According to DD-PBE0 on HSE06 geometries, Sr on Hf's site next to a vacancy of O in HfO2 (space group Pca21) (charge +1, spin 1/2, on the O site with 3 Hf at a mean 2.10 Å, about C1 symmetry, nucleus: Hf with 7 O at 2.09 to 2.24 Å, 3.79 Å from the atom with the most spin) (remark: this charge is never the stable one; the electron may be partly the host's own) has a site spin magnetisation (Voronoi-cell integration) of 0.001 electrons.
According to PBE0-D3(BJ)/SMD//B3LYP-D4, the aqueous cleavage of the Si-O bond of Si(CH3)(OH)2-OSiH3 (a cluster model of a low-k organosilicate) by HF (1 further explicit water, etchant at 1 mol/L, associative path) (remark: this method missed its lab check; the change with temperature is unreliable) has a log10(k_Eyring/s⁻¹) per bond at 80 °C with 1 mol/L etchant of -1.6.